GGA-PBEsol predicts that neutral Ti on the Al site in TiAlO3 (R3c, #161) (40-atom supercell, elemental reference states) has a defect formation energy of -0.8 eV.
GGA-PBEsol predicts that a neutral Mn vacancy in NaMnO2 (P-1) (24-atom cell, from the pure elements) has a defect formation energy of 3.0 eV.
LAK predicts that the neutral Al vacancy (next to 4 As) in Al3PAs2 (P3m1, #156) (24-atom supercell, elemental reference states) (remark: doubtful: it includes the strain energy of another functional's geometry) has a defect formation energy of 4.4 eV.
r²SCAN predicts that the neutral Mo vacancy (6-fold site) in Mo3B2 (P4/mbm, #127) (supercell of 30 atoms, under molybdenum-rich conditions) (remark: doubtful: it includes the strain energy of another functional's geometry) has a defect formation energy of 2.7 eV.
GGA-PBE predicts that a neutral S vacancy (site 1 of 7) in W4S7Se (Pm) (24-atom cell, from the pure elements) (remark: doubtful: it includes the strain energy of another functional's geometry) has a defect formation energy of 3.1 eV.
LAK predicts that the neutral Ba vacancy in Ba2ZrTiO6 (Fm-3m, #225) (40-atom supercell, elemental reference states) (remark: doubtful: it includes the strain energy of another functional's geometry) has a defect formation energy of 9.3 eV.
LAK predicts that neutral interstitial Ge in SnSi5Ge6 (Pm, #6) (24-atom supercell, elemental reference states) (remark: doubtful: it includes the strain energy of another functional's geometry) has a defect formation energy of 4.6 eV.
r2SCAN+rVV10 predicts that neutral interstitial Nb in NbWTe4 (P-6m2, #187) (24-atom supercell, elemental reference states) (remark: doubtful: it includes the strain energy of another functional's geometry) has a defect formation energy of 1.0 eV.
PET-MAD-S 1.6 (machine-learned potential) predicts that the neutral Al vacancy (next to 6 Al and 6 Nb) in NbWAlC (P-6m2, #187) (32-atom supercell, elemental reference states) has a defect formation energy of 3.2 eV.
GGA-PBEsol predicts that a neutral Mo-on-P antisite (site 4 of 5) in TaWMo3P5 (P3m1) (30-atom cell, from the pure elements) (remark: doubtful: it includes the strain energy of another functional's geometry) has a defect formation energy of 5.0 eV.
GGA-PBE predicts that the neutral Ti vacancy in rutile titanium dioxide (supercell of 24 atoms, under oxygen-rich conditions) has a defect formation energy of 5.3 eV.
GGA-PBE predicts that a neutral C interstitial in Hf2CN (C2/m) (32-atom cell, from the pure elements) has a defect formation energy of 4.6 eV.
GGA-PBE gives the neutral Al vacancy (site 3 of 6) in GaAl3As4 (Pm, #6) (32-atom supercell, elemental reference states) a defect formation energy of 3.7 eV.
MACE-MPA-0 (machine-learned potential) predicts that the neutral Si vacancy (site 4 of 5) in Si5Ge4Sn (Imm2, #44) (50-atom supercell, elemental reference states) has a defect formation energy of 0.8 eV.
r²SCAN predicts that the neutral Si vacancy (13-fold site) in Ru5Si3 (Pbam, #55) (supercell of 32 atoms, under silicon-rich conditions) has a defect formation energy of 3.5 eV.
PET-MAD-S 1.6 (machine-learned potential) gives the neutral Si vacancy in Ge7Si (R3, #146) (supercell of 32 atoms, under germanium-rich conditions) a defect formation energy of 2.6 eV.
DFT-LDA predicts that neutral N on the Al site (site 2 of 2) in GaAl2N3 (Cmc21, #36) (24-atom supercell, elemental reference states) (remark: doubtful: it includes the strain energy of another functional's geometry) has a defect formation energy of 8.9 eV.
r²SCAN predicts that the neutral I vacancy (next to 3 Cd) in PbCdI4 (R-3m, #166) (24-atom supercell, elemental reference states) (remark: doubtful: it includes the strain energy of another functional's geometry) has a defect formation energy of 3.0 eV.
SevenNet-l3i5+D3(BJ) (machine-learned potential) predicts that the neutral Sr vacancy in SrAlGeH (P3m1, #156) (36-atom supercell, elemental reference states) has a defect formation energy of 3.0 eV.
revTPSS predicts that the neutral Zr vacancy (site 1 of 2) in Hf2Zr3N5 (C2/m, #12) (30-atom supercell, elemental reference states) (remark: doubtful: it includes the strain energy of another functional's geometry) has a defect formation energy of 2.8 eV.
PET-OMat-S (machine-learned potential) predicts that the neutral Sb vacancy in Ba2BiSb2 (C2/m, #12) (25-atom supercell, elemental reference states) has a defect formation energy of 1.0 eV.
MACE-MPA-0 (machine-learned potential) predicts that the neutral Zr vacancy in Zr3TiC4 (Pm-3m, #221) (32-atom supercell, elemental reference states) has a defect formation energy of 8.3 eV.
PET-OMat-S+D3(BJ) (machine-learned potential) gives the neutral Ga vacancy (site 1 of 8) in Ga2TeSe (P3m1, #156) (48-atom supercell, elemental reference states) a defect formation energy of 2.6 eV.
MACE-MPA-0 (machine-learned potential) gives neutral Cd on the Sn site in orthorhombic cadmium stannate (28-atom supercell, elemental reference states) a defect formation energy of 4.6 eV.
PET-OMat-S (machine-learned potential) gives the neutral Hf vacancy in HfZrTi2N4 (Pmmm, #47) (32-atom supercell, elemental reference states) a defect formation energy of 3.6 eV.
MACE-MPA-0 (machine-learned potential) predicts that the neutral Si vacancy in α-zirconium monosilicide (supercell of 32 atoms, under silicon-rich conditions) has a defect formation energy of 2.4 eV.
PET-OMAD-S (machine-learned potential) gives the neutral H interstitial in GaAlAs2 (Cm, #8) (32-atom supercell, elemental reference states) a defect formation energy of 1.3 eV.
MACE-MPA-0+D3(BJ) (machine-learned potential) predicts that neutral interstitial I in Cd2Hg2Cl3I5 (Pmm2, #25) (24-atom supercell, elemental reference states) has a defect formation energy of 0.5 eV.
MACE-MPA-0+D3(BJ) (machine-learned potential) gives the neutral Y vacancy in YGaN2 (P-4m2, #115) (32-atom supercell, elemental reference states) a defect formation energy of 7.3 eV.
GGA-PBE predicts that a neutral Zr-on-Hf antisite in HfZrCO (R3m) (28-atom cell, from the pure elements) (remark: doubtful: it includes the strain energy of another functional's geometry) has a defect formation energy of 0.1 eV.
MACE-MPA-0 (machine-learned potential) gives the neutral Ta vacancy (site 2 of 2) in TiWTa4Al18 (Cmmm, #65) (48-atom supercell, elemental reference states) a defect formation energy of 1.8 eV.
PET-OMat-S (machine-learned potential) predicts that the neutral Ga vacancy in zinc-blende gallium nitride (supercell of 32 atoms, under nitrogen-rich conditions) has a defect formation energy of 6.2 eV.